DFT results

NF3·HF [P-1] by r²SCAN+rVV10 -> crystallographic density D_x 2.09 g/cc, energy above the lowest-energy combination of other phases 52 meV/atom, atomisation energy per atom 2.67 eV atom⁻¹
SrBi2Ta2O9 [I4/mmm] by HSE06 -> computed bandgap 3.50 eV; vs observed: SrBi2Ta2O9 (Cmc21): band gap = 3.94 eV (photoconductivity)
Mg3B4O [R-3m] by r²SCAN -> atomic volume 9.6 Å3/atom
Fe₂AlGe₂(001) surface [P4̄c2] by r²SCAN -> γ_surf 1.12 J m-2
MgBe3B2N2 [R3m] by r²SCAN -> atomic volume 7.8 Å3/atom
spinel ZnCo₂S₄ by r²SCAN -> magnetization M 0.00 μ_B/atom
Mn₅Fe₄Sb₂Se₅ [I4/mmm] by r²SCAN -> formation energy from the elements -0.49 eV atom⁻¹
Fe₈Sn [R3̄] by r²SCAN -> shear modulus of elasticity 64 GPa, Young's modulus E 170 GPa
CaNd6Sc7Te14 [R-3], (2-1-13) surface by r²SCAN -> γ_surf 0.49 J m-2
Zn₃BeS₄ [P4̄3m], temperature: 300, mass of: Be, mass: 65.4 by Boltzmann equation in r²SCAN, with Be's mass set to 65.4 -> relative coherence contribution to the lattice thermal conductivity at 300 K (BTE, r2SCAN, one element's mass changed) 1.00 %, four-phonon scattering fraction for heat-carrying modes at 300 K from the Boltzmann transport equation with r2SCAN and an altered atomic mass for one element 11.1 %, phonon MFP at 50% κ_L accumulation at 300 K from the r2SCAN BTE with the atomic mass of one element modified 232.5 nm, a-axis lattice thermal conductivity κ_lat at 300 K with mass substitution on one element (r2SCAN, phonon BTE) 25.07 W/m-K, κ_L along b at 300 K (r2SCAN, phonon BTE, modified mass for one element) 25.07 W/m-K, κ_ph ∥ c (300 K, phonon BTE, DFT-r2SCAN, modified mass for one element) 25.07 W/m-K
Mg₂Ir [I4/mmm] by rev-vdW-DF2 -> atomic volume 16.6 Å3/atom
θ-CuAl₂ [I4/mcm] by r²SCAN+rVV10, harmonic -> r2SCAN wavenumber of the lowest Γ-point optical phonon (negative when imaginary) 150 cm-1, r2SCAN maximum zone-center phonon frequency without the nonanalytic correction 337 cm-1, lowest wavenumber of the cell-doubling phonons calculated with r2SCAN (negative if imaginary) 86 cm-1, wavenumber of the largest imaginary mode at the r²SCAN level (written as negative, 0 if absent) 0 cm-1, max. phonon freq. (r2SCAN) 337 cm-1, r2SCAN phonon frequency averaged over all modes 214 cm-1
BeZn₂SnP₂Te₂(114) surface [P4̄m2] by r²SCAN+rVV10 -> γ_surf 0.71 J m-2
V₂Ir₂Ge₉ [Imm2] by r²SCAN -> atomic volume 20.0 Å3/atom
Ca₆As₂Se₃ [C2/m] by r²SCAN+rVV10 -> shear modulus of elasticity 25 GPa, Young's modulus E 61 GPa
CdGa₂GeAs₄ [I4̄2m], temperature: 300 by r²SCAN+rVV10 -> lattice contribution to the thermal conductivity at 300 K, maximized over direction (Boltzmann equation, r2SCAN functional) 13.20 W/m-K, lattice contribution to the thermal conductivity at 300 K (directional average, single isotope per element, r2SCAN + BTE) 13.07 W/m-K, four-phonon scattering rate of heat-carrying phonons normalized to their total rate at 300 K (Boltzmann equation, r2SCAN functional) 10.5 %, MFP below which phonons contribute 50% of κ_lat at 300 K (r²SCAN, BTE) 187.9 nm, BTE-calculated LTC along the a axis at 300 K using r2SCAN 13.20 W/m-K, r2SCAN lattice thermal conductivity κ_L in the b direction at 300 K from the phonon Boltzmann equation 13.20 W/m-K